Computed values

| compound | symmetry | theory | E_f [eV atom⁻¹] |
|---|---|---|---|
| monoclinic AlSiTe₃ | No. 12 | rVV10 | -0.2 |